Simulation summary

Calculations on cubic double perovskite Pb$_2$ScNbO$_6$ with r²SCAN yield a formation enthalpy of -2.54 eV per atom.
Calculations on Ga$_6$Al$_2$Se$_5$S$_3$ (space group P3m1, no. 156) (+3% (0001) biaxial strain) with HSE06+D3 yield a cell length a of 3.798 Å, a lattice parameter c of 31.98 Å, a crystallographic density D$_x$ of 4.005 g/cm3, a mean nearest-neighbour distance of 2.433 Å, a minimum distance from Ga to its nearest neighbors of 2.401 Å and a first-shell Ga bond distance (max.) of 2.502 Å.